Q: What does r²SCAN give for Sc2ZrRu (Immm)?
A: The N(EF) is 0.67 per eV per atom.

Task: estimate the r²SCAN result for CaPdZnSn2 (I-4m2).
Answer: N(EF) 0.36 per eV per atom

Q: What does r²SCAN give for Zn2Ga3 (C2/m)?
A: The N(EF) is 0.33 per eV per atom.

Task: estimate the r²SCAN result for YPt3Si2 (C2/m).
Answer: N(EF) 0.46 per eV per atom

Q: What does r²SCAN give for Co8Rh2Pt (C2/m)?
A: The N(EF) is 0.77 per eV per atom.

Task: estimate the r²SCAN result for NiPt2 (P-3m1).
Answer: N(EF) 0.48 per eV per atom

Q: What does r²SCAN give for TaRh6In5 (Cmmm)?
A: The N(EF) is 0.35 per eV per atom.

Task: estimate the r²SCAN result for Ba2Pd6AuB (R-3m).
Answer: N(EF) 0.20 per eV per atom

Q: What does r²SCAN give for Cs3K2UO6 (C2/m)?
A: The N(EF) is 0.30 per eV per atom.

Task: estimate the r²SCAN result for Pd3Au2In2 (R-3m).
Answer: N(EF) 0.31 per eV per atom

Q: What does r²SCAN give for Y8As3Se5 (R-3m)?
A: The N(EF) is 0.30 per eV per atom.

Task: estimate the r2SCAN+rVV10 result for Ba2CuAu3Sb4 (P-4m2).
Answer: N(EF) 0.33 per eV per atom

Task: estimate the r²SCAN result for Mg8RuGa2 (C2/m).
Answer: N(EF) 0.39 per eV per atom

Q: What does r²SCAN give for FeNi3Cu4 (C2/m)?
A: The N(EF) is 0.56 per eV per atom.

Task: estimate the r²SCAN result for AcRhSbO (P4/nmm).
Answer: N(EF) 0.33 per eV per atom

Task: estimate the r²SCAN result for Mg2Ni3Ir (R-3m).
Answer: N(EF) 0.75 per eV per atom

Task: estimate the r²SCAN result for Hf2PtAu3 (P4mm).
Answer: N(EF) 0.23 per eV per atom

Q: What does r²SCAN give for ZrFe2SiC (Cmcm)?
A: The N(EF) is 0.36 per eV per atom.

Task: estimate the r²SCAN result for CuMnSe2 (P-4m2).
Answer: N(EF) 0.43 per eV per atom

Q: What does r²SCAN give for Ti5Rh4Au (Pmmm)?
A: The N(EF) is 0.81 per eV per atom.

Task: estimate the r²SCAN result for Y3IrC4 (Immm).
Answer: N(EF) 0.33 per eV per atom

Q: What does r²SCAN give for LaY3Cu2 (P4/mmm)?
A: The N(EF) is 0.95 per eV per atom.

Task: estimate the r²SCAN result for Fe2IrSi (P4mm).
Answer: N(EF) 0.30 per eV per atom

Task: estimate the r²SCAN result for Mg2Pt3Ga (R-3m).
Answer: N(EF) 0.23 per eV per atom

Q: What does r²SCAN give for LaAgSn2 (P4/nmm)?
A: The N(EF) is 0.47 per eV per atom.

Task: estimate the r²SCAN result for YAuGa (Pnma).
Answer: N(EF) 0.39 per eV per atom

Q: What does r2SCAN+rVV10 give for La2CoZnSb (P4/mmm)?
A: The N(EF) is 0.32 per eV per atom.

Q: What does r²SCAN give for FePd12In3 (P4/mmm)?
A: The N(EF) is 0.66 per eV per atom.

Q: What does r²SCAN give for BaCu2In5 (Immm)?
A: The N(EF) is 0.32 per eV per atom.

Task: estimate the r²SCAN result for Ru9Al3B8 (P-62m).
Answer: N(EF) 0.30 per eV per atom

Task: estimate the r²SCAN result for Sr2CaBiO6 (R-3).
Answer: N(EF) 0.65 per eV per atom

Q: What does r²SCAN give for ScZn2 (P63/mmc)?
A: The N(EF) is 0.75 per eV per atom.